Calculated properties

Crystal	Space group	Case	Method	Calculated electronic band gap [eV]	experiment
Zr3Ni5Pt4	#164	-	r2SCAN meta-GGA	0.0	-
CuBeGa2Si3BN8	#7	-	HSE06 hybrid DFT	3.8	-
BiRhHf14Ti8O48	Cmm2	-	r²SCANh	2.1	-
1T-PdTe2	-	-	HSE06 hybrid DFT	0.0	band gap 0 eV (C6, a metal, no gap)
BaVO3Br	#62	-	G0W0 with spin-orbit coupling	4.8	-
Rb6Sn2O3Br4	#164	-	HSE06 hybrid DFT	3.4	-
La3Sb5O12	#217	-	HSE06 hybrid DFT	4.3	-
HgSn8Se8	#198	NM calculation	r²SCAN+rVV10	0.4	-